Calculated properties

clean (110)-oriented NiAl surface, surface Ni atom (bonded to 6 Al and 4 Ni, and to Br of the adsorbate; 0.2 Å below the adsorbate-free surface's top heavy atom; one of 2 alike) beside reacted HBr (split into Br (on Al and Ni) and H (on Ni)), adsorbed at an areal density of 1.08/nm²; r2SCAN+rVV10 (remark: other products may be lower); shortest Ni-Al bond distance: 2.40 angstrom; Ni-Al bond length (max): 2.58 angstrom; minimum Ni–Ni bond length: 2.80 angstrom; max. Ni-Ni bond distance: 2.89 angstrom; bond length between surface Ni and adsorbate Br: 2.55 angstrom